Computed values

Compound & Space group & System & Theory & Result \\
\hline
orthorhombic Eu$_{2}$Zn$_{4}$SiGe$_{3}$ & Amm2, #38 & - & GGA-PBEsol & E$_{f}$ -0.44 eV atom⁻¹ \\
Ti3SiCN & P-3m1 & neutral N vacancy, 48-atom cell & r2SCAN+rVV10 & density of states N(E) averaged over approximately E$_{F}$ ± 0.4 eV 0.354 states/eV per atom \\
monoclinic Y$_{6}$BiSe$_{5}$ & C2/m, #12 & $\mathrm{S_{Se}}$ center (site 2 of 3), 1 out of 15 & r²SCAN & lattice parameter a 7.163 angstrom; b 12.43 angstrom; lattice parameter c 7.169 angstrom; ⟨d$_{NN}$⟩ (dopant site, 6-fold coordination) 2.755 angstrom; relative variation of the volume per atom -0.513 % \\
orthorhombic TiNb$_{2}$Mo$_{3}$ & Amm2, #38 & (110) face, 7.8 Å thick film & r2SCAN+SOC & work function 3.78 eV \\